Computed values

## bare W(110), C atom (bonded to 3 C, and to W of the surface) of intact adsorbed (2,4-dimethylpentadienyl)(ethylcyclopentadienyl)ruthenium, coverage 0.88 per nm²
r2SCAN+rVV10 results
remark: partly dissociated, with a bond stretched by over 18%
shortest bond length C-C: 1.51 Å
longest bond length C-C: 1.52 Å
bond length C-W (to the surface): 2.22 Å
height above the adsorbate-free surface's top heavy atom: 2.2 Å